- Sr2Sc2O5 (space group C2/m): r2SCAN formation energy from the elements -3.4 eV atom⁻¹
- monazite-type CaSeO4: r2SCAN formation energy from the elements -1.8 eV atom⁻¹; vs lab value: CaSeO4 (phase not stated): formation enthalpy -265.25 kcal/mol (298 K)